* a-InGaZnO4 at a low density of 5.24 g/cm³, O atom (bonded to 2 In and 1 Ga; 3.17 Å from the defect) at an O vacancy holding one H (charge -1; as H on metal; the missing O was bonded to 1 In, 1 Ga and 1 Zn; nearest metals Zn at 1.6 Å, Ga at 2.1 Å, In at 2.7 Å, In at 3.6 Å and In at 3.7 Å): LAK on r2SCAN geometries (remark: such values missed their lab check; a learned potential made the glass; metals trap two of the electrons, and in HSE06 such forms are almost never as stable as charge +1; includes a lasting rearrangement of the glass) ¹⁷O C_Q 4.32 MHz